Computed values

TaNiB2 in Pnma, dilute substitutional oxygen on the boron site by r²SCAN -> ΔH_sol at saturation 4.81 eV, change in volume on solute incorporation 5.1 Å³ per solute atom
BaIr2Al9 in P6/mmm, Ru as a dilute alloying solute by r²SCAN (remark: it replaces Ir) -> ΔH_sol at saturation 0.07 eV, change in volume on solute incorporation -0.8 Å³ per solute atom
C40 tantalum disilicide in P6_222, Te as a dilute alloying solute by r²SCAN (remark: it replaces Si) -> ΔH_sol at saturation 2.65 eV, change in volume on solute incorporation 9.5 Å³ per solute atom
ordered TiGe0.25Si1.75 in I2_12_12_1, P as a dilute alloying solute by r²SCAN (remark: it replaces Ge) -> ΔH_sol at saturation 0.28 eV, change in volume on solute incorporation -4.3 Å³ per solute atom
Nb6Zn7 in R-3m, Al as a dilute alloying solute by r²SCAN (remark: it replaces Zn) -> ΔH_sol at saturation -0.10 eV, change in volume on solute incorporation 1.0 Å³ per solute atom
Ti2AlC MAX phase, Nb as a dilute alloying solute by r²SCAN (remark: it replaces Ti) -> ΔH_sol at saturation 0.05 eV, change in volume on solute incorporation 0.0 Å³ per solute atom
Pt2ZrGa in Cmcm, Te as a dilute alloying solute by r²SCAN (remark: it replaces Ga) -> ΔH_sol at saturation 1.81 eV, change in volume on solute incorporation 10.5 Å³ per solute atom
Ti6Si2B in P-62m, dilute substitutional oxygen on the boron site by r²SCAN -> ΔH_sol at saturation 1.39 eV, change in volume on solute incorporation -2.0 Å³ per solute atom